Calculated properties

DFT (r2SCAN) predicts that V2Co (Fmmm, No. 69) (remark: without LO-TO splitting) has a highest-frequency Γ mode without LO–TO splitting of 283 cm^-1.